Simulation summary

1. ordered Si0.5Ge0.5C [P3m1]: r²SCAN0 computed electronic band gap 3.58 eV
2. Cs3MnO4 [I-42m]: HSE06 hybrid DFT computed electronic band gap 3.63 eV
3. In2Ga3As5 [Imm2], +2% biaxial strain in the (001) plane: r2SCAN meta-GGA computed electronic band gap 0.23 eV; vs measured: Ga0.6In0.4As (alloy, F-43m): band gap 0.9 eV (polycrystal, direct, n-type, extrapolated to 0 K, optical absorption)
4. Y3ScIn4O12 [Pm]: r²SCANh computed electronic band gap 4.26 eV
5. ordered Hf0.75Ti0.25TaSi [Amm2], +2% (001) biaxial strain, out-of-plane dimension fixed: r2SCAN meta-GGA computed electronic band gap 0.00 eV
6. Y2PbSi [Amm2], in the Y2SiGe lattice: r2SCAN meta-GGA computed electronic band gap 0.00 eV
7. Ti3TaSn2 [P-3m1]: WC computed electronic band gap 0.00 eV
8. LiNbOsSn [F-43m]: r2SCAN meta-GGA computed electronic band gap 0.54 eV
9. Ba3ZrTi2O9 [Pmm2], +1% equibiaxial strain in (010): HSE06 hybrid DFT computed electronic band gap 3.60 eV
10. Pt2Al3 [P-3m1], +2.4% uniaxial strain along [0001], other dimensions held: rMS-RPBEl computed electronic band gap 0.00 eV
11. Mg3FeO4 [Cmmm]: HSE06 hybrid DFT (remark: not the ground state) computed electronic band gap 3.38 eV
12. LiHg2GaTe4 [I-42m]: r²SCANh computed electronic band gap 1.26 eV
13. TiNb4 [I4/m], under an applied pressure of 1.5 GPa: r2SCAN meta-GGA computed electronic band gap 0.00 eV
14. Ta2TiMoSi4 [Pmm2], uniaxial [010] strain of +0.5%: HISS computed electronic band gap 0.00 eV
15. SnC6Si [Amm2], +1% uniaxial strain along [010]: HSE06 hybrid DFT computed electronic band gap 0.00 eV
16. ordered In0.25Al0.375Ga0.375P0.75Sb0.25 [Cm]: r2SCAN meta-GGA computed electronic band gap 0.24 eV
17. In4B2P5Sb [P3m1], in the Ga4B2P5Sb lattice: M06-SX computed electronic band gap 0.00 eV
18. Au8Ag [I4/mmm], +1% uniaxial strain along [110]: HSE06 hybrid DFT computed electronic band gap 0.00 eV
19. CaPbCu4O6 [Pmm2]: r2SCAN meta-GGA computed electronic band gap 0.00 eV
20. ScOF [R-3m]: GGA-PBEsol computed electronic band gap 4.42 eV
21. C2H6O6 [P21/c], at 3 GPa: HSE06+D3 computed electronic band gap 5.49 eV
22. UNi2 [Cmcm]: HSE06 hybrid DFT computed electronic band gap 0.00 eV; vs measured: UNi2 (hexagonal Laves, P63/mmc): band gap 0 eV (a metal, no gap)
23. BaAgCu2 [R-3m]: GGA-PBEsol computed electronic band gap 0.00 eV
24. Cd2ScPd3 [P4/mmm], in the Mg2ScPd3 lattice: BEEF-vdW computed electronic band gap 0.00 eV